1. Sb₂S₃, 2D sheet, uniaxial ε = +4.8% along the shortest lattice translation: LDA E_vac − E_CBM 5.52 eV